crystal  symmetry  method  reflectivity (450 nm) [%]  reflectivity (550 nm) [%]  reflectivity (633 nm) [%]  reflectivity (650 nm) [%]
Fe₅Rh  No. 123  r²SCAN  54  56  54  54